First-principles data

* rhombohedral lanthanum oxide fluoride: r2SCAN strongest IR peak position 210 cm-1, intensity of the strongest infrared line 683 km/mol, total infrared absorption intensity 1795 km/mol, highest longitudinal-optic (LO) polar mode frequency 531 cm-1
* cubic perovskite praseodymium orthoaluminate: r2SCAN strongest IR peak position 433 cm-1, intensity of the strongest infrared line 2200 km/mol, total infrared absorption intensity 4614 km/mol, highest longitudinal-optic (LO) polar mode frequency 766 cm-1
* caesium iodate (CsIO₃) [R3m]: r2SCAN strongest IR peak position 740 cm-1, intensity of the strongest infrared line 1347 km/mol, total infrared absorption intensity 1915 km/mol, highest longitudinal-optic (LO) polar mode frequency 806 cm-1
* orthorhombic TiTb₂O₅: r2SCAN strongest IR peak position 335 cm-1, intensity of the strongest infrared line 1514 km/mol, total infrared absorption intensity 8014 km/mol, highest longitudinal-optic (LO) polar mode frequency 883 cm-1